Calculated properties

## TeSe3 (No. 65)
WC results
computed band gap: 0.00 eV

## RuAg4 (P-1)
LDA results
remark: not the ground state
computed band gap: 0.00 eV

## Sn5Ge4Si (No. 160)
PBE results
computed band gap: 0.00 eV

## Pb4SSeTe2 (No. 25), biaxially strained by +1.6% in the (001) plane
HSE06 results
remark: doubtful: the step to a band edge, which was taken from another method's bands, may not hold here
computed band gap: 0.96 eV

## Ta2Ti3Si (P63/mmc), on the lattice of Ta2V3Si
LDA results
computed band gap: 0.00 eV

## SnMgH3 (No. 63), at 6 GPa
PBE results
computed band gap: 0.00 eV

## VHfO4 (No. 119), spin-unpolarized
PBEsol results
computed band gap: 0.00 eV

## cubic STO, biaxially strained by -0.8% in the (001) plane
LDA results
computed band gap: 1.79 eV
measured: unstrained SrTiO3 (cubic perovskite, Pm-3m): band gap = 3.2 eV